Simulation summary

* Sr2Y2O5 (C2/m): HSE06 mean bond length between the Y site and its 5 nearest neighbours 2.274 Å
* lanthanum yttrium oxide (LaYO$_{3}$) (P2$_{1}$/m, #11): GGA-PBEsol mean bond length between the Y site and its 5 nearest neighbours 2.270 Å